Calculated properties

| Crystal | Symmetry | Case | Method | Remark | Result |
|---|---|---|---|---|---|
| amorphous HfO2 with 6.7 F per nm² | - | In atom (bonded to 3 C, and to O of the surface) of intact adsorbed InMe3, coverage 0.84 per nm² | r²SCAN+rVV10 | one small patch, and a learned potential made the glass; the surface is metastable, as it has a lower form | shortest In-C bond distance 2.14 Å; longest In–C bond 2.26 Å; bond length between adsorbate In and surface O 2.35 Å; vertical position with respect to the top non-H surface atom prior to adsorption -0.9 Å |
| otherwise clean InN(10-10) | - | reaction NH3(g) + H* → NH2* + H2(g) (exchange with a surface group; the molecule's H atom bonds to the surface group's H atom, and the rest of the molecule stays on the surface) at a surface In atom, 1.61 nm² cell | r²SCAN+rVV10 | not checked against measurements | energy of adsorption before reaction, with negative values for bound states -1.54 eV; energy change on going from the separated reactants to the separated products -0.33 eV; reaction energy excluding product desorption (separated reactants to adsorbed products) -0.47 eV; desorption energy of the gaseous product 0.14 eV |
| ZnO | - | Ga incorporated on the Zn sublattice neighboring a Zn monovacancy, overall spin moment 1 μB when the defect charge is 0, 0 μB when it is -1 | HSE | - | mass-weighted atomic displacement between the relaxed 0 and -1 charge states 2.43 amu^½ Å; maximum displacement of any atom between the q = 0 and q = -1 geometries 0.16 Å |
| tetragonal Ti2N | #136 | Na diffusion via vacancies, occupying the Ti lattice site, associated with a missing Ti atom | optB86b-vdW on r²SCAN geometries | the same calculation in r2SCAN missed its lab check | activation energy of diffusion at a fixed vacancy concentration 1.93 eV |
| an O vacancy with added 2 H near the interface of amorphous Al2O3 on β-Ga2O3(-201) | - | 3.3 Å into the β-Ga2O3 from interface 1 | HISS | one site in one model; includes a wider rearrangement of the stack; its depth differs with its charge; the same calculation in HSE06 missed its lab check | (+2/0) charge transition level above the VBM of β-Ga2O3 4.71 eV |
| single zirconium solute atom on a substitutional site 4.4 Å below the (10-11) surface of ruthenium | - | - | RPBE on rescaled rev-vdW-DF2 geometries | the same calculation in rev-vdW-DF2 missed its lab check on pure metals | E_sub (Zr replacing Ru, solid Zr and Ru as references) -0.40 eV |
| N at the (114)[1-10] Σ9 STGB of fcc Ir | - | boundary loaded with 0.8 solute atoms per nm² | RPBE | the same calculation in r2SCAN missed its lab check; a lower structure may exist | lowest segregation energy E_seg,min with respect to the most stable solute site in bulk Ir (negative if bound) -1.42 eV |
| Si(100)-(2×1):H with H–Si–Si–H dimers | - | C atom (in C4H12N2Sb; bonded to 3 H and N; one of 4 alike) of the adsorbed product of the step Si-H* + Sb(NMe2)3 → Si-Sb(NMe2)2* + HNMe2, surface coverage 0.85 nm⁻² | r²SCAN on r²SCAN+rVV10 geometries | the product may have lower forms; less sure, as electrons probably drifted into a level that the hole pulls down | QTAIM charge of C in the presence of the core hole, including the hole's charge -0.75 e; Bader electron gain ΔN of the adsorbate in response to core ionization (overestimates the transferred charge) 0.21 |